Computed values

When a two-dimensional structure of delta-gallium selenide (P6_3mc) (N = 3 layers) is calculated with HSE06@PBE, the CBM depth below vacuum is 3.76 eV. When GaSe (phase not stated) is measured, the electron affinity is 3.35 eV.
When the (11-20) AlGaIn2Sb4 surface (P3m1) (d_slab = 6.7 Å) is calculated with PBEsol, the calculated band gap E_g is 0.53 eV.
When ordered Ge0.5Si0.5O2 (P2_1/c) is calculated with PBE, the mean atomic volume is 8.9 Å³/atom.
We ran LDA on the (010) surface of WMoGeSi3 (Amm2) (4.6 Å film) and found that its electronic DOS in a window of about ±0.2 eV centered on the Fermi energy is 0.669 states/eV per atom.
We ran PBEsol on the (110) chalcopyrite zinc tin phosphide surface (I-42d) (d_slab = 7.9 Å) and found that its CBM depth below vacuum is 4.54 eV. Experiment gives ZnSnP2 (chalcopyrite, I-42d) an electron affinity of 4.25 eV.
When the (001) Ruddlesden-Popper barium orthoplumbate surface (I4/mmm) (d_slab = 19.9 Å) is calculated with PBE0@PBE, the ionisation energy is 5.47 eV.
We ran PBE on MoV3O6 (R3) (remark: doubtful) and found that its calculated band gap E_g is 0.00 eV.
When vanadium replacing titanium (site 2 of 3) in TiSiC2 (P3m1) (substitution level 1/9) is calculated with PBEsol, the largest on-site spin moment is 0.131 μB.
We ran PBEsol on the (110) AlCuMn2 surface (Pmmm) (d_slab = 4.3 Å) and found that its work function Φ is 4.66 eV.
We ran PBE on Y_i[0] in Ta2ScYO8 (P2) (simulation box of 24 atoms) and found that its total spin moment m_s of the cell is 1 μB and its largest on-site spin moment is 0.346 μB.
We ran HSE06@PBE on MgCaC2N4 (C2/m) and found that its calculated direct band gap is 5.577 eV.
We ran PBE on the (110) Mg2SO surface (P4/mmm) (d_slab = 19.4 Å) and found that its mean distance to the closest neighbouring atom is 2.239 angstrom, its z_max − z_min of the slab's atomic positions is 18.22 angstrom and its minimum distance between any two atoms is 2.023 angstrom.
We ran HSE06@PBE on the (100) SnSi5 surface (I-4m2) (5.9-Å-thick slab passivated with hydrogen) and found that its calculated direct band gap is 1.734 eV.
We ran PBEsol on the (100) GaScO3 surface (C2/m) (d_slab = 12.5 Å) and found that its CBM depth below vacuum is 2.99 eV.
When the (11-20) hexagonal yttria surface (P-3m1) (d_slab = 5.5 Å) is calculated with RPBE, the CBM depth below vacuum is 1.03 eV. Experimentally, Y2O3 (Ia-3) has an electron affinity of 1.84 eV.
We ran PBEsol on the (010) surface of brookite TiO2 (Pbca) (13.8 Å film) and found that its CBM depth below vacuum is 5.48 eV. When TiO2 (rutile, P42/mnm) is measured, the electron affinity is 4 eV (single crystal, vacuum-reduced n-type, derived using Au work function 4.9 eV, Au Schottky barrier height).
When a neutral Co interstitial in CoNi2Si6 (Immm) (36-atom cell, from the pure elements) is calculated with PBE (remark: doubtful: it includes the strain energy of another functional's geometry), the defect formation energy is 0.63 eV.
When AlZnScO4 (R3m) is calculated with PBEsol, the mean atomic volume is 10.8 Å³/atom.
When a neutral N vacancy (site 4 of 4) in Mg2GeSiN4 (Pc) (32-atom cell) is calculated with PBE, the total spin moment m_s of the cell is 1 μB and the largest on-site spin moment is 0.413 μB.
When the (11-20) Be2CaCS surface (P3m1) (d_slab = 3.4 Å) is calculated with PBEsol, the ionisation energy is 2.91 eV.
When the (010) surface of Ta2W2Mo (Cm) (6.7 Å film) is calculated with r²SCAN, the work function Φ is 4.82 eV.
We ran SCAN on the (11-20) Mg2AsI surface (P3m1) (d_slab = 6.2 Å) and found that its calculated direct band gap is 1.295 eV.
We ran PBE+D2 on Mg_In (next to 4 As) in Ga4In2As5Sb (Cm) (Mg doping level: 25%) and found that its calculated highest occupied to lowest unoccupied eigenvalue gap is 0.000 eV.
When the (100) ordered Sn0.5Si0.5O2 surface (Pmn2_1) (d_slab = 7.4 Å) is calculated with PBE (remark: doubtful: it includes the strain energy of another functional's geometry), the surface energy σ is 1.30 J/m².